DFT results

With HSE06, we obtain for hydrogen interstitial in low-density a-InGaZnO4 with a density of 4.75 g cm⁻³ (mean over 3 sites with 3 In around the hydroxyl's O, Fermi level at the conduction band minimum, against ½H2) (remark: a learned potential made the glass; not checked against measurements) a formation energy (charge +1) of -0.21 eV.
Calculations on the reaction HexSH → C6H13S* + H* (by S-H scission, opening one of the surface's Si-O bonds; HexSH = hexanethiol) on amorphous SiO2 surface with an OH density of 4.1 nm⁻² (1.45 nm² surface unit cell) with optB88-vdW//r2SCAN+rVV10 (remark: not checked against measurements; one patch of a glass that a learned potential made; the slab has a lower form) yield a reaction energy (from the separated reactants to the adsorbed products) of -0.42 eV.
With LAK ΔSCF on r2SCAN geometries, we obtain for an In atom (neighbours O at 2.05, 2.06, 2.16, 2.25, 2.37 and 2.51 Å; nearest metal Zn at 3.24 Å; 2.63 Å from the defect) at interstitial H (charge +1; as a hydroxyl; nearest metals Ga at 2.5 Å, In at 2.5 Å, In at 2.6 Å, Ga at 2.7 Å and In at 2.8 Å) in non-crystalline In–Ga–Zn oxide with [In]:[Ga]:[Zn] = 4:2:3 (remark: not checked against measurements; a learned potential made the glass; without the cell's charged background, about 0.2 eV higher per unit of positive charge) a core-level In 3d binding-energy shift (relative to its element's mean in the defect-free film) of 0.34 eV.
With optB88-vdW//rev-vdW-DF2, we obtain for the reaction Co(acac)3* → Co(acac)2* + acac* on Si-terminated CoSi2(111) (acac: acetylacetonate) (remark: this method puts whole depositions too far uphill) a reaction energy (each species adsorbed separately) of -1.15 eV.